With RPBE, we obtain for Co₂SiO₄ (Pnma) (remark: in its own antiferromagnetic order) a total magnetic moment per atom of 0.00 μB/atom.